Simulation summary

| Formula | Symmetry | Method | Remark | Total magnetic moment per atom [Bohr magnetons per atom] |
|---|---|---|---|---|
| Sc₃B₂C₃ | Cmmm, orthorhombic | r2SCAN | - | 0.00 |
| Mg₂Sc₂O₅ | Cmcm, orthorhombic | r2SCAN | - | 0.00 |
| cubic pyrochlore Ca₂Nb₂O₇ | - | r2SCAN | - | 0.00 |
| La₃Bi₅O₈I₈ | Cmm2, orthorhombic | r2SCAN+rVV10 | - | 0.00 |
| CrTi₂₃O₄₈ | Cm, monoclinic | r2SCAN+U | the magnetic order is undecided | 0.03 |
| Sn₂GeO₆ | P4₂/mnm, tetragonal | r2SCAN+rVV10 | - | 0.00 |
| Ni₄TiGe₃O₁₂ | R-3, rhombohedral | r2SCAN | - | 0.00 |
| Y₆AgAu₂Al₃O₁₅ | P-62m, hexagonal | r2SCAN | - | 0.00 |
| Na2BiNbO6 | R-3 | r2SCAN | - | 0.00 |
| Tl₇RuP₈O₁₆F₁₆ | C2/m, monoclinic | r2SCAN+rVV10 | - | 0.02 |
| Ga₄SnSb₂Te | I-42m, tetragonal | HSEsol | - | 0.00 |
| Ca₃PbSnAs₂Se₂ | P-3m1, trigonal | r2SCAN+rVV10 | - | 0.00 |
| KZnAs | P6₃/mmc, hexagonal | r2SCAN | - | 0.00 |
| K₅YZr₃Se₈ | P3m1, trigonal | r2SCAN+rVV10 | the magnetic order is undecided | 0.08 |
| Y₁₁CuW₁₂O₄₈ | C2/m, monoclinic | r2SCAN+U | the magnetic order is undecided | 0.06 |
| Ba₂WO₅ | Pnma, orthorhombic | HSE06 | - | 0.00 |
| Y₇Cu₁₆Sc₈AlTe₃₂ | C2/m, monoclinic | HSEsol | - | 0.00 |
| Cd₄Te₃S | Pmm2, orthorhombic | r2SCAN+rVV10 | - | 0.00 |
| LiFe₇Co₁₆Sn₇P | I4mm, tetragonal | r2SCAN | - | 1.31 |
| C₃H₃O₃N₃ | C2/c, monoclinic | r2SCAN+rVV10 | - | 0.00 |
| GaAlTe₂ | P6₃mc, hexagonal | r2SCAN+rVV10 | - | 0.00 |
| MgSb₂Te₂ | P-3m1, trigonal | r2SCAN+rVV10 | - | 0.00 |
| Na₂CdSnTe₄ | I-4, tetragonal | r2SCAN+rVV10 | - | 0.00 |
| LiMgMn₂Te₄ | I-4, tetragonal | r2SCAN | - | 1.12 |